## ScHfN₂ (P4/mmm, tetragonal), bismuth at the hafnium position, 1 out of 8
HSE06 hybrid DFT results
ΔE_sub: 7.8 eV

## CsCl₂ (I4/mmm, tetragonal), potassium at the cesium position, 1 out of 10
DFT-LDA results
remark: doubtful: it includes the strain energy of another functional's geometry
ΔE_sub: 0.3 eV

## B2 CoAl, silicon at the aluminum position, 1 out of 16
r2SCAN+SOC results
ΔE_sub: 0.2 eV

## Ba3Ga2Ge2 (Immm), Zn substituting for Ga, 1 in 10
GGA-PBEsol results
ΔE_sub: 0.5 eV